## Zr-substituted wurtzite ZnO (cation-site fraction 4.17%) with compensating cation vacancies (cation-site fraction 4.17%), fully relaxed, single Zn44Zr2O48 SQS, single domain
DFT (r2SCAN) results
remark: not checked against measurements
elastic modulus C11: 184 GPa
elastic modulus C12: 112 GPa
elastic modulus C13: 98 GPa
elastic modulus C33: 162 GPa
elastic modulus C44: 35 GPa

## InGaZnO4 (amorphous, surface OH: 6.9 nm⁻²), loss peak (mostly the O-H stretch of hydrogen-bonded OH bonded to Ga and In) in the infrared difference spectrum (after less before, reacting groups only, field normal to the surface, 20 cm-1 line width) of the step O-H* + O-AlCl2* → (O)2AlCl* + HCl (earlier: AlCl3 monomer binds at O-H and loses Cl as HCl), A_cell = 1.2 nm²
r2SCAN+rVV10 results
remark: not checked against measurements; one small patch, and a learned potential made the glass; other bonds also changed, which the equation doesn't show; the product may have lower forms
decrease in IR intensity per cell (single-line equivalent, matched by peak height): 15 km/mol

## amorphous 2:1:3 indium-gallium-zinc oxide, Ga atom (bonded to 4 O; to 5 O without the defect; 2.32 Å from the defect) at an O vacancy (charge 0; the missing O was bonded to 1 In, 1 Ga and 2 Zn; nearest metals Zn at 1.6 Å, Zn at 1.6 Å, In at 2.0 Å, Ga at 2.3 Å and Zn at 3.3 Å)
DFT (r2SCAN) results
remark: such values missed their lab check; a learned potential made the glass
gallium-71 quadrupolar coupling C_Q: -23.3 MHz
EFG asymmetry parameter η: 0.44

## bare Si0.5Ge0.5(100), with buckled dimers (p(2×2)), surface Si atom (bonded to 2 Si and Ge, and to O of the adsorbate; 0.7 Å below the adsorbate-free surface's top heavy atom) beside intact adsorbed H2O2, coverage 0.82 per nm²
HSE06 ΔSCF on r2SCAN+rVV10 geometries results
remark: one random arrangement of the alloy; at best metastable, as a reacted form is lower
Si 2p3/2 core ionization energy (relative to the vacuum level of the surface with no adsorbate, calibrated using one experimental peak): 105.10 eV
XPS chemical shift of Si 2p3/2 from the substrate component: 0.87 eV

## AlP:Sn (F-43m, N_Sn = 7.6×10²⁰ cm⁻³, 3.12% of Al sites), neutral dopants on a regular lattice, r2SCAN cell of the dopant-free crystal
DFT (r2SCAN) results
remark: not checked against measurements
(EF − E_CBM)_SOC − (EF − E_CBM)_noSOC for the rigid-band pristine host with the same number of electrons: 0.000 eV

## uncovered (0001) face of ruthenium, band of the umbrella of CH3 bonded to three Ru (one mode per cell) at the reacting site after the step SiMe3* → SiMe2* + Me* (earlier: SiMe3(NMe2) dissociates at its bond to NMe2), A_cell = 1.0 nm²
r2SCAN+rVV10 results
remark: not checked against measurements; the product may have lower forms
out-of-plane IR intensity per cell: 8.5 km/mol

## dangling bond of N3≡Ga• type near the SiO2 interface with both polar faces of GaN, 0.7 Å into the GaN from interface 1, the Ga face, (0001), of GaN against SiO2, total charge 0, reaction: among the atoms of Ga-H + H2O, a step that breaks Ga-H and O-H and forms Ga-O, Ga-H and H-H
DFT (r2SCAN) results
remark: one path at one site in one model; a more direct path may be much lower; not checked against measurements
transition-state energy relative to the isolated neutral passivated site and gas-phase H2O: -0.51 eV

## gaseous GeCl3Br, name: bromotrichlorogermane
G0W0@ωB97X-D3(BJ)//ωB97X-D3(BJ) results
binding energy of occupied level 7, counted from the highest, with levels of like energy grouped: 18.5 eV